Calculated properties

[TM] TiV4W [F-43m], (001) biaxial strain, ε = -2%: volume = 14.1 Å³ per atom